First-principles data

Compound, Symmetry, Case, Method, Remark, Result
NbMoS4, P-6m2, +3% biaxial strain in the (0001) plane, PBE+D3(BJ), -, DOS at E_F 0.484 states/eV per atom; ΔE vs. the undeformed cell 24.94 meV atom⁻¹; average in-plane stress (tensile positive) 7.013 GPa
PtNiSi2, Pmc2_1, uniaxial [010] strain of -2%, r2SCAN+rVV10, -, DOS at E_F 0.210 states/eV per atom
Bi7Br3, C2/m, P = 1 GPa, GGA-PBEsol, -, DOS at E_F 0.494 states/eV per atom
CdGeN2 (cadmium germanium nitride), P3m1, -, GGA-PBEsol, -, DOS at E_F 0.124 states/eV per atom
SrZrSi2, Amm2, -, GGA-PBEsol, -, DOS at E_F 0.517 states/eV per atom; ⟨v_F⟩ 3.983 10⁵ m/s; arithmetic mean of the Voigt and Reuss shear moduli 42.98 GPa; polycrystalline Young's modulus (Hill) 104.3 GPa; Poisson's ratio (Hill) 0.214; longitudinal acoustic velocity (polycrystalline average) 5.146 km s⁻¹
CdIn, Cmmm, -, rev-vdW-DF2, -, DOS at E_F 0.424 states/eV per atom
B4C2Ge, R3m, P = 3 GPa, GGA-PBE, doubtful, DOS at E_F 0.202 states/eV per atom
Pb2TiRuO6, I4/m, -, GGA-PBEsol, -, DOS at E_F 0.264 states/eV per atom; near-E_F spin polarization -95.56 %; maximum spin magnetic moment on a single atom 1.359 μ_B
Ge2BiGaTe5, P3m1, P = 3 GPa, rVV10, -, DOS at E_F 0.227 states/eV per atom
CrFeZnGa, P4mm, -, PBE+rVV10L, -, DOS at E_F 0.501 states/eV per atom; ⟨v_F⟩ 2.637 10⁵ m/s; near-E_F spin polarization -32.72 %; maximum spin magnetic moment on a single atom 2.798 μ_B
CuPbAlAs2, Pmmm, -, r²SCAN, doubtful, DOS at E_F 0.290 states/eV per atom
Sb (antimony), Pm-3m, -, AM05, -, DOS at E_F 0.461 states/eV per atom; ⟨v_F⟩ 16.50 10⁵ m/s
CaCoO2, P4/mmm, -1.6% uniaxial strain along [100], GGA-PBE, -, "DOS at E_F 0.767 states/eV per atom; ⟨v_F⟩ 2.764 10⁵ m/s; near-E_F spin polarization -74.89 %; maximum spin magnetic moment on a single atom 1.761 μ_B; ΔE vs. the undeformed cell 1.982 meV atom⁻¹; σ (uniaxial, tension positive) -3.102 GPa"
RuCoAl2, P4/mmm, -, GGA-PBE, -, DOS at E_F 0.562 states/eV per atom; ⟨v_F⟩ 3.872 10⁵ m/s
HfVNi2, P4/mmm, -, PBEsol+SOC, -, DOS at E_F 1.358 states/eV per atom; ⟨v_F⟩ 2.461 10⁵ m/s
In2SbBi, P4mm, P = 6 GPa, PBE+D3(BJ), -, DOS at E_F 0.387 states/eV per atom; ⟨v_F⟩ 7.287 10⁵ m/s
YSe, Fm-3m, on the lattice of YS, vdW-DF2, -, DOS at E_F 0.492 states/eV per atom; ⟨v_F⟩ 8.619 10⁵ m/s
ZrC, P63/mmc, at 10 GPa, GGA-PBE, -, DOS at E_F 0.147 states/eV per atom
Pb2MgH6, I4/mmm, -, GGA-PBEsol, -, DOS at E_F 0.075 states/eV per atom
Pb2HfNbO6, P4/mmm, uniaxial [001] strain of -0.5%, GGA-PBEsol, doubtful, DOS at E_F 0.418 states/eV per atom
AuSbS2, C2/m, at 1 GPa, LDA, -, DOS at E_F 0.235 states/eV per atom; ⟨v_F⟩ 8.344 10⁵ m/s
PtPdGeSi, Pmn2_1, -, rev-vdW-DF2, -, DOS at E_F 0.288 states/eV per atom
SiGe, Fm-3m, -, revPBE, -, DOS at E_F 0.475 states/eV per atom; ⟨v_F⟩ 13.85 10⁵ m/s
Cs2ZrF4Br2, P4/mmm, -, LDA, -, DOS at E_F 0.417 states/eV per atom
BaSrNb2O6, P4/mmm, -2.25% isotropic strain within the (001) plane, r²SCAN, -, DOS at E_F 0.255 states/eV per atom
TiCoCu2, P4mm, +0.5% isotropic strain within the (001) plane, GGA-PBE, -, DOS at E_F 0.504 states/eV per atom; ⟨v_F⟩ 3.267 10⁵ m/s; ΔE vs. the undeformed cell 0.226 meV atom⁻¹
NiS, Fm-3m, +0.5% biaxial strain in the (001) plane, BLYP, -, DOS at E_F 0.789 states/eV per atom; ⟨v_F⟩ 6.111 10⁵ m/s; ΔE vs. the undeformed cell 0.410 meV atom⁻¹; average in-plane stress (tensile positive) 1.051 GPa
Pb2CGe, R3m, -, GGA-PBE, -, DOS at E_F 0.294 states/eV per atom; arithmetic mean of the Voigt and Reuss shear moduli 20.68 GPa; polycrystalline Young's modulus (Hill) 54.15 GPa; elastic modulus C11 74.99 GPa; elastic modulus C12 34.64 GPa; elastic modulus C13 29.74 GPa
CdAuSb, P4/nmm, P = 1 GPa, LDA, -, DOS at E_F 0.274 states/eV per atom
Sn7Ge, P-43m, -, GGA-PBE, -, DOS at E_F 0.085 states/eV per atom
TaV2RuCN3, P3m1, -, r2SCAN+rVV10, -, DOS at E_F 0.538 states/eV per atom
PtNi4Zn5, C2/m, -, GGA-PBEsol, -, DOS at E_F 0.261 states/eV per atom